Calculated properties

We ran DFT (PBEsol) on a single Cu adatom on Ru(0001) with Bi in a quarter of its top layer (remark: the clean slab's structure differs between functionals; the added element's arrangement is assumed) and found that its place-exchange energy with a surface atom is -1.007 eV.